DFT results

[hybrid DFT (HSE06)] oxygen vacancy occupied by one hydrogen atom in low-density amorphous InGaZnO4 (ρ = 5.53 g/cm³), site-averaged (3 sites) with 3 In + 1 Ga in the surrounding shell (remark: a learned potential made the glass; not checked against measurements; the RPA puts such levels lower in energy; some of its traps are shallow in r2SCAN, and may ionise in a larger cell): transition level (+/−) below Ec = -0.32 eV, trap depth below EC of the (+1/-1) level, after any downhill migration hop in each charge state = -0.52 eV